Computed values

We ran HSE06 on MgC<sub>2</sub> in C2/m and found that its mean distance from the Mg site to its 9 nearest neighbours is 2.476 Å.
We ran PBEsol on MgAs<sub>2</sub> in P2<sub>1</sub>/m and found that its mean distance from the Mg site to its 9 nearest neighbours is 2.909 Å.